Computed values

With PBEsol, we obtain for YAuO3 in R32, No. 155 a density of 8.077 g/cm³, a mean distance to the nearest neighbour of 2.176 Å, a lattice constant a of 5.445 Å, a lattice constant c of 16.04 Å and a mean distance from the Au site to its 6 nearest neighbours of 2.214 Å.

With PBE, we obtain for TaWO4 in Cmmm, No. 65 (remark: doubtful) a density of states within about 0.2 eV of the Fermi level of 0.443 states/eV per atom.